formula & case & functional & remark & result \\
\hline
Si(100)-(2×1), with one H on each dimer atom & etch step (*O)(*Si)(*SiH)SiH + HCl(g) → (*O)(*Si)SiHCl + *SiH2 (HCl breaking the Si-Si dimer bond; O inserted in one of its back bonds), 1.18 nm² cell & ωB97M-V//r2SCAN+rVV10 with a CCSD(T) cluster correction & not checked against measurements & adsorption energy before reaction (negative if bound) -0.29 eV; reaction energy (from the separated reactants to the product) -1.31 eV \\
(101)-oriented α-cristobalite SiO$_{2}$ with 4.9 single surface silanol groups per square nanometer & etch step (*O)3GeF + HF(g) → (*O)2GeF2 + *OH (HF breaking the Ge-O back bond; Ge in place of the reacting Si atom), 1.63 nm² surface cell & r2SCAN+rVV10 & not checked against measurements & adsorption energy before reaction (negative if bound) -0.69 eV; reaction energy (from the separated reactants to the product) -0.25 eV; reaction energy (from the separated reactants to the product, at the best site found) -0.35 eV \\